Calculated properties

| formula | space group | system | theory | result |
|---|---|---|---|---|
| BaRuZnP | - | (100) slab, about 8 Å thick (on the ordered crystal's own axes), with Os for the outermost Ru | DFT (LDA) | electronic DOS in a window of about ±0.2 eV centered on the Fermi energy 0.563 states/eV per atom |
| monoclinic Y$_{3}$CoTe | P2$_{1}$/m | (110)-oriented surface, 13.8 Å film | DFT (r2SCAN) | electronic DOS in a window of about ±0.2 eV centered on the Fermi energy 0.871 states/eV per atom |
| ZrNbRu2 | Fm-3m | - | hybrid DFT (HSE06) | electronic DOS in a window of about ±0.2 eV centered on the Fermi energy 0.512 states/eV per atom; average Fermi velocity 4.914 10⁵ m/s |
| hexagonal Ce$_{2}$In | P6$_{3}$/mmc | - | DFT (r2SCAN) | electronic DOS in a window of about ±0.2 eV centered on the Fermi energy 1.496 states/eV per atom; spin polarization ratio near the Fermi energy 70.88 %; max. atomic spin moment m$_{s}$ 1.298 μ_B |